intermetallic Ta2Ru3IrAl2 in P4mm by hybrid DFT (HSE06) (remark: doubtful: it includes the strain energy of another functional's geometry) => ΔH_f -0.9 eV atom⁻¹
Sr2In2O5 (strontium indium oxide) in P4/mmm by RPA@r2SCAN => ΔH_f -2.3 eV atom⁻¹
CaIn2O4 (calcium indium oxide) in P21/m by hybrid DFT (HSE06) (remark: doubtful: it includes the strain energy of another functional's geometry) => ΔH_f -2.0 eV atom⁻¹
Ta2HfMoP4 in P3m1 by DFT (r2SCAN) => ΔH_f -1.0 eV atom⁻¹
intermetallic Sc2Ag3 in I4/mmm by r2SCAN+D3(BJ)-ATM => ΔH_f -0.3 eV atom⁻¹
Ga3Al2Bi2Sb3 (gallium aluminum bismuth antimonide) in C2 by DFT-LDA => ΔH_f -0.1 eV atom⁻¹
Al6P5As in C222 by MS2 (remark: doubtful: it includes the strain energy of another functional's geometry) => ΔH_f -0.7 eV atom⁻¹
CdMn4Se4Te in Cm by DFT (PBEsol) (remark: not the ground state) => ΔH_f -0.2 eV atom⁻¹
Sc3S4 (scandium sulfide) in C2/m by DFT (PBEsol) => ΔH_f -2.0 eV atom⁻¹
intermetallic CoNiIn2 in P4/mmm by PET-OMat-S (machine-learned potential) => ΔH_f 0.0 eV atom⁻¹
NbVSe5 in C2 by DFT (PBEsol) => ΔH_f -0.5 eV atom⁻¹
MgPbSnS3 (magnesium lead tin sulfide) in P3m1 by PET-OMat-S (machine-learned potential) => ΔH_f -0.8 eV atom⁻¹
intermetallic TiWNiAl in F-43m by DFT (PBEsol) => ΔH_f -0.1 eV atom⁻¹
intermetallic Pd3Pt5 in Amm2 by PET-OMAD-S (machine-learned potential) => ΔH_f 0.0 eV atom⁻¹
ordered Sc0.625In0.375N in R-3m by DFT (r2SCAN) => ΔH_f -1.3 eV atom⁻¹
Cu2AlBSe4 in I-4 by PET-MAD-S 1.6 (machine-learned potential) => ΔH_f -0.5 eV atom⁻¹
In4Ni4BiSb3 (indium nickel bismuth antimonide) in P-43m by MACE-MPA-0 (machine-learned potential) => ΔH_f -0.1 eV atom⁻¹
CsCl-type VRu by PET-OMat-S (machine-learned potential) => ΔH_f -0.2 eV atom⁻¹
Sc4Mo2AsTe in Cmmm by DFT (PBEsol) => ΔH_f 0.1 eV atom⁻¹
NbPdS2 (niobium palladium sulfide) in P-6m2 by OFR2 => ΔH_f -0.9 eV atom⁻¹
Ag2CdPbS2Se2 in Fmm2 by DFT (r2SCAN) => ΔH_f -0.3 eV atom⁻¹
CsSnAlF6 (cesium tin aluminum fluoride) in P1 by hybrid DFT (HSE06) (remark: doubtful: it includes the strain energy of another functional's geometry) => ΔH_f -3.1 eV atom⁻¹
intermetallic Be2Zr in P6/mmm by LAK => ΔH_f -0.2 eV atom⁻¹
CrP (chromium phosphide) in Cmcm by RPA@r2SCAN => ΔH_f -0.2 eV atom⁻¹; vs experiment: CrP (Pnma): formation enthalpy = -106.7 kJ/mol (298 K, relative to red phosphorus)
Cr3WSi8 in C222 by LAK (remark: doubtful: it includes the strain energy of another functional's geometry) => ΔH_f 0.0 eV atom⁻¹
SiP in R3m by r2SCAN+D3(BJ) => ΔH_f -0.2 eV atom⁻¹; vs experiment: SiP (Cmc21): formation enthalpy = -62 kJ/mol (298 K, relative to white phosphorus)
intermetallic ZrIr2Li in P4/mmm by MACE-MPA-0 (machine-learned potential) => ΔH_f -0.6 eV atom⁻¹
Pd3CuAg2O6 in P2/m by DFT (PBEsol) => ΔH_f -0.4 eV atom⁻¹
intermetallic PdNiCuGa in I-4m2 by TPSS => ΔH_f -0.4 eV atom⁻¹
CuNiO2 in Pmmm by RPA@r2SCAN (remark: doubtful: it includes the strain energy of another functional's geometry) => ΔH_f -0.8 eV atom⁻¹
Ta2NbMo3 in R-3m by OFR2 => ΔH_f 0.0 eV atom⁻¹
HfZrB4 in P6/mmm by PET-OMAD-S (machine-learned potential) => ΔH_f -1.1 eV atom⁻¹